First-principles data

| Formula | Space group | Method | Remark | Debye mean of the sound speeds [km/s] | Highest sound speed in any direction [km/s] | Lowest sound speed in any direction [km/s] | Acoustic impedance of a polycrystal [MRayl] | Least lattice thermal conductivity at 300 K by Cahill's model [W/(m K)] |
|---|---|---|---|---|---|---|---|---|
| tungsten molybdenum nitride W2Mo2N3 | R3m, no. 160 | DFT-PBEsol | metallic, and in good metals electrons carry most of the heat | 4.27 | 7.49 | 3.46 | 92.0 | 1.33 |
| BaIn2SiS6 | P1 | r2SCAN+rVV10 | - | 2.17 | 4.47 | 1.13 | 14.9 | 0.48 |
| CaV(BO3)2 | P-1, no. 2 | DFT-r2SCAN | - | 4.49 | 9.90 | 2.89 | 26.7 | 1.43 |
| GdGaAl | P-6m2 | DFT-r2SCAN | metallic, and in good metals electrons carry most of the heat | 3.14 | 5.26 | 2.26 | 30.4 | 0.69 |